According to vdW-DF2, Bi$_3$Ba$_4$Li$_4$Sb in No. 107 (remark: doubtful: it includes the strain energy of another functional's geometry) has a ΔE$_{mix}$ vs. P4/nmm LiBaBi and P4/nmm LiBaSb of 0.948 meV atom⁻¹. At the optB88-vdW level, a neutral Ge-site vacancy (VGe) in Rh$_3$BaGe$_2$ in No. 74 (36 atoms per supercell, pure elements as reference) (remark: doubtful: it includes the strain energy of another functional's geometry) shows an E$_f$ of 1.74 eV. According to HSE06, a (100)-cut slab of Zn$_5$Ag$_4$ (~8 Å thick ({110} of the parent cubic lattice), outermost Ag replaced by Mg) (remark: doubtful) has a DOS within ~0.2 eV of E$_F$ of 0.288 states/eV per atom. At the HSEsol level, the (1 0 0) face of AgYSrSe$_3$ in No. 11 (8.0 Å thick) shows a valence band maximum below the vacuum level of 6.04 eV.